First-principles data

r²SCAN shifted to the HSE06 gap run on Mo₂RuSe₄ (P-1, No. 2) finished: refractive index at long wavelengths = 3.88, electronic permittivity = 15.1, refractive index at 589 nm = 4.23, birefringence at long wavelengths = 0.176, birefringence at 589 nm = 0.516, onset of direct absorption at 1 per μm = 1.09 eV
r²SCAN shifted to the HSE06 gap run on Ag₃F₈In (P1, No. 1) finished: refractive index at long wavelengths = 2.64, electronic permittivity = 6.95, refractive index at 589 nm = 0.88, birefringence at long wavelengths = 1.530, birefringence at 589 nm = 0.969, onset of direct absorption at 1 per μm = 0.90 eV
r²SCAN shifted to the HSE06 gap run on α-CsFO₂S (Pnma, No. 62) finished: refractive index at long wavelengths = 1.56, electronic permittivity = 2.44, refractive index at 589 nm = 1.58, birefringence at long wavelengths = 0.084, birefringence at 589 nm = 0.088, Abbe number = 55
r²SCAN+rVV10 shifted to the HSE06 gap run on AgBr₆Pu (C2/m, No. 12) finished: refractive index at long wavelengths = 2.47, electronic permittivity = 6.10, refractive index at 589 nm = 2.23, birefringence at long wavelengths = 0.237, birefringence at 589 nm = 1.927, onset of direct absorption at 1 per μm = 1.22 eV
r²SCAN+U shifted to the HSE06 gap run on SrLa2Co3O9 (P-1) finished: refractive index at long wavelengths = 2.79, electronic permittivity = 7.76, refractive index at 589 nm = 3.62, birefringence at long wavelengths = 0.201, birefringence at 589 nm = 0.642, onset of direct absorption at 1 per μm = 1.73 eV
r²SCAN+U+rVV10 shifted to the HSE06 gap run on Tl₂Ni(H₂P₂O₇)₂·2H₂O (P-1, No. 2) finished: refractive index at long wavelengths = 1.67, electronic permittivity = 2.80, refractive index at 589 nm = 1.69, birefringence at long wavelengths = 0.034, birefringence at 589 nm = 0.034, Abbe number = 52
r²SCAN+rVV10 shifted to the HSE06 gap run on AsCl₁₃NbP (Cmc2₁, No. 36) finished: refractive index at long wavelengths = 1.93, electronic permittivity = 3.72, refractive index at 589 nm = 2.01, birefringence at long wavelengths = 0.009, birefringence at 589 nm = 0.016, Abbe number = 13
r²SCAN+rVV10 shifted to the HSE06 gap run on C₈H₈O₃ (Cc, No. 9) finished: refractive index at long wavelengths = 1.77, electronic permittivity = 3.12, refractive index at 589 nm = 1.82, birefringence at long wavelengths = 0.436, birefringence at 589 nm = 0.522, Abbe number = 17
r²SCAN+rVV10 shifted to the HSE06 gap run on C16H28N2NiO10S4 (P-1) finished: refractive index at long wavelengths = 1.81, electronic permittivity = 3.27, refractive index at 589 nm = 1.96, birefringence at long wavelengths = 0.420, birefringence at 589 nm = 0.701, onset of direct absorption at 1 per μm = 2.38 eV
r²SCAN+rVV10 shifted to the HSE06 gap run on O₃SnTi (P2₁/m, No. 11) finished: refractive index at long wavelengths = 2.31, electronic permittivity = 5.34, refractive index at 589 nm = 2.42, birefringence at long wavelengths = 0.155, birefringence at 589 nm = 0.192, Abbe number = 15
r²SCAN+rVV10 shifted to the HSE06 gap run on AuClO₃Se (P-1, No. 2) finished: refractive index at long wavelengths = 2.13, electronic permittivity = 4.52, refractive index at 589 nm = 2.23, birefringence at long wavelengths = 0.358, birefringence at 589 nm = 0.440, Abbe number = 12
r²SCAN+U shifted to the HSE06 gap run on CsFeO₆Os (P312, No. 149) finished: refractive index at long wavelengths = 2.29, electronic permittivity = 5.23, refractive index at 589 nm = 2.71, birefringence at long wavelengths = 0.228, birefringence at 589 nm = 0.582, onset of direct absorption at 1 per μm = 1.75 eV
r²SCAN+rVV10 shifted to the HSE06 gap run on K₂PuSbTe₄ (P2/m, No. 10) finished: refractive index at long wavelengths = 2.87, electronic permittivity = 8.25, refractive index at 589 nm = 3.11, birefringence at long wavelengths = 0.398, birefringence at 589 nm = 0.656, onset of direct absorption at 1 per μm = 1.86 eV
r²SCAN+rVV10 shifted to the HSE06 gap run on Cd2I3Br (Pmm2) finished: refractive index at long wavelengths = 2.04, electronic permittivity = 4.17, refractive index at 589 nm = 2.13, birefringence at long wavelengths = 0.058, birefringence at 589 nm = 0.066, Abbe number = 16
r²SCAN shifted to the HSE06 gap run on BeCl₄Li₂ (I-42m, No. 121) finished: refractive index at long wavelengths = 1.61, electronic permittivity = 2.58, refractive index at 589 nm = 1.62, birefringence at long wavelengths = 0.003, birefringence at 589 nm = 0.003, Abbe number = 54
r²SCAN+rVV10 shifted to the HSE06 gap run on Br₆CdLi₂Pb (R3, No. 146) finished: refractive index at long wavelengths = 2.04, electronic permittivity = 4.17, refractive index at 589 nm = 2.12, birefringence at long wavelengths = 0.031, birefringence at 589 nm = 0.035, Abbe number = 19
r²SCAN shifted to the HSE06 gap run on F₆Fr₂Th (Immm, No. 71) finished: refractive index at long wavelengths = 1.53, electronic permittivity = 2.35, refractive index at 589 nm = 1.54, birefringence at long wavelengths = 0.008, birefringence at 589 nm = 0.008, Abbe number = 81
r²SCAN shifted to the HSE06 gap run on CrDy₆S₁₄Si₂ (P1, No. 1) finished: refractive index at long wavelengths = 2.50, electronic permittivity = 6.25, refractive index at 589 nm = 2.62, birefringence at long wavelengths = 0.045, birefringence at 589 nm = 0.127, onset of direct absorption at 1 per μm = 1.87 eV
r²SCAN+rVV10 shifted to the HSE06 gap run on RbK4AuP2 (P63/mmc) finished: refractive index at long wavelengths = 2.40, electronic permittivity = 5.77, refractive index at 589 nm = 3.11, birefringence at long wavelengths = 0.602, birefringence at 589 nm = 1.392, onset of direct absorption at 1 per μm = 1.71 eV
r²SCAN shifted to the HSE06 gap run on Nb₃O₉Pr (P2₁/c, No. 14) finished: refractive index at long wavelengths = 2.21, electronic permittivity = 4.87, refractive index at 589 nm = 2.28, birefringence at long wavelengths = 0.068, birefringence at 589 nm = 0.075, Abbe number = 24
r²SCAN+U shifted to the HSE06 gap run on NbNiO₆Rh (P4₂nm, No. 102) finished: refractive index at long wavelengths = 3.58, electronic permittivity = 12.8, refractive index at 589 nm = 2.67, birefringence at long wavelengths = 0.303, birefringence at 589 nm = 0.546, onset of direct absorption at 1 per μm = 1.15 eV
r²SCAN+U shifted to the HSE06 gap run on CoF₄Li₂ (C2/m, No. 12) finished: refractive index at long wavelengths = 1.44, electronic permittivity = 2.09, refractive index at 589 nm = 1.45, birefringence at long wavelengths = 0.017, birefringence at 589 nm = 0.018, Abbe number = 84
r²SCAN shifted to the HSE06 gap run on Cu₄P₁₀Sn (R3m, No. 160) finished: refractive index at long wavelengths = 3.59, electronic permittivity = 12.9, refractive index at 589 nm = 4.46, birefringence at long wavelengths = 0.055, birefringence at 589 nm = 0.246, onset of direct absorption at 1 per μm = 1.69 eV
r²SCAN+rVV10 shifted to the HSE06 gap run on Cl₆TaTl (C2/c, No. 15) finished: refractive index at long wavelengths = 2.10, electronic permittivity = 4.40, refractive index at 589 nm = 2.19, birefringence at long wavelengths = 0.041, birefringence at 589 nm = 0.055, Abbe number = 15
r²SCAN+rVV10 shifted to the HSE06 gap run on ErS₈Sm₃Tl₄ (R-3m, No. 166) finished: refractive index at long wavelengths = 2.59, electronic permittivity = 6.70, refractive index at 589 nm = 2.77, birefringence at long wavelengths = 0.058, birefringence at 589 nm = 0.074, onset of direct absorption at 1 per μm = 3.07 eV
r²SCAN shifted to the HSE06 gap run on CuBe2GaS4 (I-42m) finished: refractive index at long wavelengths = 2.39, electronic permittivity = 5.70, refractive index at 589 nm = 2.49, birefringence at long wavelengths = 0.021, birefringence at 589 nm = 0.023, Abbe number = 19
r²SCAN shifted to the HSE06 gap run on BeF₅In (C2/c, No. 15) finished: refractive index at long wavelengths = 1.40, electronic permittivity = 1.96, refractive index at 589 nm = 1.41, birefringence at long wavelengths = 0.005, birefringence at 589 nm = 0.006, Abbe number = 96
r²SCAN+rVV10 shifted to the HSE06 gap run on AlBr₂CuI₂ (C2, No. 5) finished: refractive index at long wavelengths = 1.96, electronic permittivity = 3.85, refractive index at 589 nm = 2.02, birefringence at long wavelengths = 0.024, birefringence at 589 nm = 0.029, Abbe number = 25
r²SCAN shifted to the HSE06 gap run on Li2OsO5 (Cc) finished: refractive index at long wavelengths = 2.23, electronic permittivity = 4.99, refractive index at 589 nm = 2.38, birefringence at long wavelengths = 0.194, birefringence at 589 nm = 0.252, Abbe number = 9.9
r²SCAN shifted to the HSE06 gap run on Na₂O₄S-V finished: refractive index at long wavelengths = 1.51, electronic permittivity = 2.29, refractive index at 589 nm = 1.52, birefringence at long wavelengths = 0.012, birefringence at 589 nm = 0.012, Abbe number = 85; vs experiment: refractive index = 1.485 (at 589 nm), size of the birefringence = 0.013 (thenardite)
r²SCAN+rVV10 shifted to the HSE06 gap run on CdMgSe₂ (Pmn2₁, No. 31) finished: refractive index at long wavelengths = 2.45, electronic permittivity = 5.98, refractive index at 589 nm = 2.71, birefringence at long wavelengths = 0.167, birefringence at 589 nm = 0.324, onset of direct absorption at 1 per μm = 2.15 eV
r²SCAN+rVV10 shifted to the HSE06 gap run on F₁₃KSb₄ (I4/m, No. 87) finished: refractive index at long wavelengths = 1.68, electronic permittivity = 2.81, refractive index at 589 nm = 1.70, birefringence at long wavelengths = 0.016, birefringence at 589 nm = 0.018, Abbe number = 39